{"formula": "single Ga adatom on monolayer MoSe2", "xc": "transition-state theory on HSE06//r²SCAN+rVV10 with r²SCAN+rVV10's prefactor", "remark": "the same calculation in r2SCAN+rVV10 missed its lab check on barriers", "k_hop per path along the easiest direction (T = 25 °C) [s⁻¹]": 9.4e+08, "k_hop per path along the easiest direction (T = 100 °C) [s⁻¹]": 5e+09, "k_hop per path along the easiest direction (T = 250 °C) [s⁻¹]": 3.4e+10, "k_hop per path along the easiest direction (T = 400 °C) [s⁻¹]": 9.9e+10}
{"formula": "single rhodium adatom supported on monolayer PtSe2 in the 1T phase", "xc": "transition-state theory on PBEsol with r²SCAN+rVV10's prefactor", "remark": "the same calculation in r2SCAN+rVV10 missed its lab check on barriers", "k_hop per path along the easiest direction (T = 25 °C) [s⁻¹]": 1600, "k_hop per path along the easiest direction (T = 100 °C) [s⁻¹]": 130000, "k_hop per path along the easiest direction (T = 250 °C) [s⁻¹]": 1.8e+07, "k_hop per path along the easiest direction (T = 400 °C) [s⁻¹]": 2.9e+08}
{"formula": "single W adatom on Mo(110) with Mn in a quarter of its top layer", "xc": "transition-state theory on PBEsol", "remark": "not checked against measurements; the added element's arrangement is assumed", "k_hop per path along the easiest direction (T = 25 °C) [s⁻¹]": 1.2e-10, "k_hop per path along the easiest direction (T = 100 °C) [s⁻¹]": 3.5e-06, "k_hop per path along the easiest direction (T = 250 °C) [s⁻¹]": 0.43, "k_hop per path along the easiest direction (T = 400 °C) [s⁻¹]": 290}
{"formula": "single Cu atom adsorbed on Au(111) at a biaxial strain of −1.5%", "xc": "transition-state theory on r²SCAN+rVV10", "remark": "not checked against measurements", "k_hop per path along the easiest direction (T = 25 °C) [s⁻¹]": 3.5e+10, "k_hop per path along the easiest direction (T = 100 °C) [s⁻¹]": 8.2e+10}
{"formula": "single Au atom adsorbed on clean TaC(100)", "xc": "transition-state theory on RPBE with r²SCAN+rVV10's prefactor", "remark": "the same calculation in r2SCAN+rVV10 missed its lab check on barriers; only a scale, as the barrier is under 3 kT", "k_hop per path along the easiest direction (T = 100 °C) [s⁻¹]": 8.2e+10, "k_hop per path along the easiest direction (T = 250 °C) [s⁻¹]": 1.8e+11, "k_hop per path along the easiest direction (T = 400 °C) [s⁻¹]": 2.7e+11}
{"formula": "single Ru adatom on S-covered Pt(111) (θ_S = 0.25 ML)", "xc": "transition-state theory on RPBE", "remark": "not checked against measurements; the added element's arrangement is assumed; the prefactor is assumed, and may be tenfold off", "k_hop per path along the easiest direction (T = 25 °C) [s⁻¹]": 150000, "k_hop per path along the easiest direction (T = 100 °C) [s⁻¹]": 6.3e+06, "k_hop per path along the easiest direction (T = 250 °C) [s⁻¹]": 4.9e+08, "k_hop per path along the easiest direction (T = 400 °C) [s⁻¹]": 5.9e+09}
{"formula": "a single Cu adatom on two layers of pseudomorphic Co on Rh(111)", "xc": "transition-state theory on r²SCAN+rVV10 with PBEsol's prefactor", "remark": "not checked against measurements; the search for paths was incomplete; a lower site may have been missed; the adatom is metastable, as it's lower once it enters or rearranges the surface; the added element's arrangement is assumed; only a scale, as the barrier is under 3 kT", "k_hop per path along the easiest direction (T = 250 °C) [s⁻¹]": 1.7e+11, "k_hop per path along the easiest direction (T = 400 °C) [s⁻¹]": 3e+11}
{"formula": "isolated Cr adatom on an h-BN monolayer", "xc": "transition-state theory on rev-vdW-DF2", "remark": "the same calculation in r2SCAN+rVV10 missed its lab check on barriers; the prefactor is assumed, and may be tenfold off; only a scale, as the barrier is under 3 kT", "k_hop per path along the easiest direction (T = 25 °C) [s⁻¹]": 3.9e+12, "k_hop per path along the easiest direction (T = 100 °C) [s⁻¹]": 5.4e+12, "k_hop per path along the easiest direction (T = 250 °C) [s⁻¹]": 8.4e+12, "k_hop per path along the easiest direction (T = 400 °C) [s⁻¹]": 1.1e+13}
{"formula": "single Ta atom adsorbed on clean ZrN(100)", "xc": "transition-state theory on r²SCAN+rVV10", "remark": "this method missed its lab check on barriers; a lower route may have been missed; the program warned about an electronic state", "k_hop per path along the easiest direction (T = 25 °C) [s⁻¹]": 3.9e-12, "k_hop per path along the easiest direction (T = 100 °C) [s⁻¹]": 2.3e-07, "k_hop per path along the easiest direction (T = 250 °C) [s⁻¹]": 0.063, "k_hop per path along the easiest direction (T = 400 °C) [s⁻¹]": 64}
{"formula": "sodium adatom on tungsten (110)", "xc": "transition-state theory on PBEsol with r²SCAN+rVV10's prefactor", "remark": "the same calculation in r2SCAN+rVV10 missed its lab check on barriers; only a scale, as the barrier is under 3 kT", "k_hop per path along the easiest direction (T = 25 °C) [s⁻¹]": 1.7e+11, "k_hop per path along the easiest direction (T = 100 °C) [s⁻¹]": 2.5e+11, "k_hop per path along the easiest direction (T = 250 °C) [s⁻¹]": 3.8e+11, "k_hop per path along the easiest direction (T = 400 °C) [s⁻¹]": 4.8e+11}
{"formula": "a single Cr adatom on Si(100)-(2×1), with one H on each dimer atom", "xc": "transition-state theory on HSE06//r²SCAN+rVV10 with r²SCAN+rVV10's prefactor", "remark": "the same calculation in r2SCAN+rVV10 missed its lab check on barriers; the adatom is metastable, as it's lower once it enters or rearranges the surface; it lies within the top layers, so is no ordinary adatom; may depend on the cell and k-mesh", "k_hop per path along the easiest direction (T = 25 °C) [s⁻¹]": 6.6e+09, "k_hop per path along the easiest direction (T = 100 °C) [s⁻¹]": 2.4e+10, "k_hop per path along the easiest direction (T = 250 °C) [s⁻¹]": 1.1e+11}
{"formula": "tantalum adatom on ruthenium (10-10)", "xc": "transition-state theory on r²SCAN+rVV10 with PBEsol's prefactor", "remark": "this method missed its lab check on barriers; the slab's magnetism may be an artefact", "k_hop per path along the easiest direction (T = 25 °C) [s⁻¹]": 1.5e+07, "k_hop per path along the easiest direction (T = 100 °C) [s⁻¹]": 1.8e+08, "k_hop per path along the easiest direction (T = 250 °C) [s⁻¹]": 3.2e+09, "k_hop per path along the easiest direction (T = 400 °C) [s⁻¹]": 1.6e+10}